compound; symmetry; case; functional; electron affinity [eV]
(11-20)-oriented HfSiC2 surface; P3m1, No. 156; film thickness 8.3 Å; GGA-PBEsol; 2.6
In2GaP3; Imm2; (010) surface, 6.1 Å film; DFT-LDA; 4.7
(001)-oriented ordered Si0.5Ge0.5 surface; C2/m, No. 12; H-capped slab of thickness 13.4 Å; r²SCAN; 3.7
(001)-oriented rock-salt magnesium monosulfide surface; -; film thickness 15.7 Å; HSE06@PBE; 2.3